First-principles data

BEEF-vdW on rev-vdW-DF2 geometries gives an ordered monolayer of the thiol C12H10S (R-SH → RS* + H*, R = biphenyl-4-yl, H* on a surface anion) on bare monoclinic HfO2(001) (2.53 molecules per nm², 2 per cell) (remark: not checked against measurements; includes a rearrangement of the surface) a monolayer formation energy per molecule from the uncoated substrate and the vapor (negative values favorable) of -1.65 eV.

r2SCAN+rVV10 predicts that the reaction HfCp2Me2 → Hf(C5H5)2Me* + Me* (HfCp2Me2 = bis(cyclopentadienyl)dimethylhafnium) at a full inhibitor layer of butanal (bound by butanal → C4H7O* + ½ H2; 4.0 per nm²) on bare W(110) (1.48 nm² cell) (remark: other bonds change too; the inhibitors move aside, over an unknown barrier) has a Hf–C distance between the reacting atoms in the transition state of 2.83 Å and a C–W distance between the reacting atoms in the transition state of 2.49 Å.

transition-state theory on r2SCAN+rVV10 gives HfCl4 adsorbed on a full inhibitor layer of acetic acid (bound by AcOH → C2H3O2* + H*; 3.2 per nm²) on pristine C54-TiSi2(001) (in-plane cell area 1.57 nm², pressure of the gas 10 Pa) (remark: not checked against measurements; the slab has a lower form; with estimated vibrations) a log10 θ_mol,eq (fractional, non-reactive) at 250 °C of 0.0.

r2SCAN+rVV10 predicts that the etch step (*Si)(*SiH)2SiF + HF(g) + HF(g) → (*Si)(*SiH)SiF2 + *SiH2 + HF(g) (HF breaking the Si-Si chain bond, with a second HF as the proton's relay) on Si(110) with a single hydrogen atom chemisorbed on each first-layer silicon atom (1.25 nm² surface cell) has a ΔZPE‡ (relative to the adsorbed state) of -0.15 eV, a ZPE(TS) − ZPE(separated reactants) of -0.01 eV, a ΔZPE for co-adsorption of both molecules prior to reaction of 0.14 eV and a zero-point correction ΔE_ZPE to the energy of reaction from isolated reactants to isolated products of 0.04 eV.